Calculated properties

Task: estimate the TASK result for regular Si-Si bond + F, near the SiO₂/Si₀.₅Ge₀.₅(001) interface (Si₀.₅Ge₀.₅ relaxed) (0.7 Å into the Si0.5Ge0.5 from interface 2) (remark: one site in one model; shallow levels aren't counted; the passivant doesn't stay bonded at the defect).
Answer: stable charge with the Fermi level at the VBM of Si0.5Ge0.5 1 e and stable charge with the Fermi level at the CBM of Si0.5Ge0.5 -1 e